Calculated properties

ScSbSe2Te in R3m by DFT-LDA → incompressibility 40 GPa
Ca1 K5 P3 Sr1 in I-4m2 by DFT (PBE) → V/N 33.2 Å³ per atom
Ag1 Ru1 in P4/mmm by DFT (PBEsol) → V/N 14.9 Å³ per atom
orthorhombic copper(II) telluride by DFT-LDA → calculated band gap 0.00 eV